BaCoOS [Cmcm], 300 K / r²SCAN / upper cut-off frequency enclosing 50% of the integrated spectral thermal conductivity κ(ω) for 100 nm grains: 63 cm-1 / upper cut-off frequency enclosing 90% of the integrated spectral thermal conductivity κ(ω) for 100 nm grains: 217 cm-1
B2AsP [P-4m2], 300 K / r²SCAN / upper cut-off frequency enclosing 50% of the integrated spectral thermal conductivity κ(ω) for 100 nm grains: 201 cm-1 / upper cut-off frequency enclosing 90% of the integrated spectral thermal conductivity κ(ω) for 100 nm grains: 337 cm-1
HfTi2Pd4Sb4 [I-42m], 600 K / r²SCAN / upper cut-off frequency enclosing 50% of the integrated spectral thermal conductivity κ(ω) for 100 nm grains: 51 cm-1 / upper cut-off frequency enclosing 90% of the integrated spectral thermal conductivity κ(ω) for 100 nm grains: 101 cm-1
LaPtSbO6 [P312], 300 K / r²SCAN / upper cut-off frequency enclosing 50% of the integrated spectral thermal conductivity κ(ω) for 100 nm grains: 77 cm-1 / upper cut-off frequency enclosing 90% of the integrated spectral thermal conductivity κ(ω) for 100 nm grains: 207 cm-1